{"compound": "zincite (ZnO)", "system": "O vacancy defect (Vac_O), charge +1, spin 1/2, about C3v symmetry, nucleus: Zn with 3 O at 1.93 to 1.94 Å, with the most spin, mean of 3 alike", "method": "r²SCAN on HSE06 geometries", "remark": "this charge is never the stable one", "zinc-67 nuclear quadrupole coupling constant (NQCC) [MHz]": 43.6, "atomic spin population (Voronoi partitioning) [electrons]": 0.148}
{"compound": "indium gallium zinc oxide InGaZnO₄", "space_group": "P2/m, #10", "system": "defect pair of the F interstitial and a substitutional Al impurity at the Ga site (Fᵢ–Al_Ga), Ga and Zn ordered in rows, charge 0, spin 1/2, about C1 symmetry, nucleus: Zn with 5 O at 1.96 to 2.20 Å, 2.2 Å from the atom with the most spin", "method": "DD-PBE0 on HSE06 geometries", "zinc-67 nuclear quadrupole coupling constant (NQCC) [MHz]": -8.04, "atomic spin population (Voronoi partitioning) [electrons]": -0.001}